{"compound": "BaPt4Pd8", "space_group": "C2/m", "method": "HSE06", "average DOS within approximately ±0.4 eV of the Fermi level [states/eV per atom]": 0.794}
{"compound": "Ba2Ti5O9", "space_group": "P4/mmm", "system": "strontium incorporated on the barium sublattice, 1 in 4", "method": "WC", "average DOS within approximately ±0.4 eV of the Fermi level [states/eV per atom]": 0.339}
{"compound": "AuAlS2(001) surface", "space_group": "C2/c", "system": "5.8 Å film", "method": "PBEsol", "IP [eV]": 5.9}
{"compound": "In3Al2N3P2(010) surface", "space_group": "Cm", "system": "5.4 Å film", "method": "HSE06", "calculated lowest direct band-gap energy E_dir [eV]": 1.754}
{"compound": "In3Al2BAs6", "space_group": "Cm", "method": "HSE06", "cell volume per atom [Å³ per atom]": 24}
{"compound": "MgPbF6(11-20) surface", "space_group": "R-3", "system": "13.3 Å film", "method": "HSE12", "IP [eV]": 11.3}
{"compound": "Nb11Mo(010) surface", "space_group": "Cmmm", "system": "6.9 Å film", "method": "BEEF-vdW", "remark": "doubtful: it includes the strain energy of another functional's geometry", "surface formation energy [J/m^2]": 2.3}
{"compound": "hexagonal Mn3Ge", "space_group": "P63/mmc", "system": "Na substituting for Mn, 1 in 18", "method": "r2SCAN", "average DOS within approximately ±0.4 eV of the Fermi level [states/eV per atom]": 0.700, "electron spin polarization in an energy window around E_F [%]": -39.69, "total spin moment per cell [μB]": 62.43, "max. atomic spin moment m_s [μB]": 3.870}
{"compound": "RuPdGa2", "system": "(110) film, about 9 Å thick, with In for the outermost Ga", "method": "HISS", "average DOS within approximately ±0.2 eV of the Fermi level [states/eV per atom]": 0.264}
{"compound": "Fe8CoNi", "space_group": "P3m1", "method": "EAM (force field)", "second-order elastic constant C44 [GPa]": 31.71, "ν_VRH": 0.377}
{"compound": "Rh8Sn(001) surface", "space_group": "I4/mmm", "system": "7.7 Å film", "method": "HSEsol", "remark": "doubtful: the k-mesh, or the interpolation on it, may be too coarse", "average DOS within approximately ±0.2 eV of the Fermi level [states/eV per atom]": 0.887}
{"compound": "Fe3IrSi4", "space_group": "R3", "system": "neutral iron-on-iridium antisite, 32-atom cell", "method": "PBEsol", "average DOS within approximately ±0.4 eV of the Fermi level [states/eV per atom]": 0.781, "electron spin polarization in an energy window around E_F [%]": 4.67, "total spin moment per cell [μB]": 3.276, "max. atomic spin moment m_s [μB]": 0.311}
{"compound": "NiAg2Al5", "space_group": "R3m", "method": "r2SCAN", "lattice parameter a [Å]": 2.853, "cell length c [Å]": 52.56}
{"compound": "RbLi2AsCl6", "space_group": "R-3", "method": "LDA", "directional harmonic mean hole mass ⟨1/m_h*⟩⁻¹ [m_e]": 3.422}
{"compound": "MgTiCu4", "space_group": "F-43m", "method": "HSE06", "average DOS within approximately ±0.4 eV of the Fermi level [states/eV per atom]": 0.457}
{"compound": "CoPt5", "space_group": "P-62m", "system": "(10-10) surface, 16.4 Å film", "method": "PBEsol", "total magnetic moment per atom [μ_B/atom]": 0.6}
{"compound": "Fe2Co2Pt", "space_group": "R3m", "system": "neutral iron-on-platinum antisite, 35-atom cell", "method": "r2SCAN", "avg. 1NN radial relaxation around the defect (+ outward, − inward) [Å]": -0.018, "maximum host-atom displacement [Å]": 0.041}
{"compound": "Hf2TiN2O3", "space_group": "Amm2", "method": "HISS", "calculated largest spacing between adjacent energy levels near the Fermi level [eV]": 3.879, "calculated HOMO-LUMO gap [eV]": 3.879}
{"compound": "WIr8", "space_group": "I4/mmm", "method": "PBEsol", "heat of formation [eV per atom]": -0.2}
{"compound": "TiMoAlN", "space_group": "P-3m1", "system": "C substituting for N (next to 6 Mo), 1 in 8", "method": "HSEsol+SOC", "average DOS within approximately ±0.4 eV of the Fermi level [states/eV per atom]": 0.420}
{"compound": "Ca2Pt2Pd2P3(100) surface", "space_group": "I-4m2", "system": "8.2 Å film", "method": "HSE06", "calculated energy band gap [eV]": 0.0}
{"compound": "Li8TaO6", "space_group": "R-3", "system": "sulfur incorporated on the oxygen sublattice, 4.17% S", "method": "PBEsol", "average DOS within approximately ±0.4 eV of the Fermi level [states/eV per atom]": 0.325}
{"compound": "Ti4SnTe8", "space_group": "R-3m", "system": "neutral carbon in an interstitial position, 26-atom cell", "method": "r2SCAN", "maximum host-atom displacement [Å]": 1.129}
{"compound": "Tl2PdClBr3", "space_group": "Amm2", "system": "neutral chlorine-on-thallium antisite, 28-atom cell", "method": "LDA", "calculated largest spacing between adjacent energy levels near the Fermi level [eV]": 0.466, "calculated HOMO-LUMO gap [eV]": 0.466}